* CsAuCl2 (No. 140): r²SCAN formation energy per atom -1.3 eV per atom
* RbAl2PS6 (No. 97): r²SCAN formation energy per atom -1.0 eV per atom